Simulation summary

compound & space group & system & method & scalar surface stress ½ Tr f (positive if tensile) [N/m] \\
\hline
Ni5P2(10-10) surface & P6_3cm & terminated by 2 Ni, with NiP2 beneath & r2SCAN meta-GGA & 1.7 \\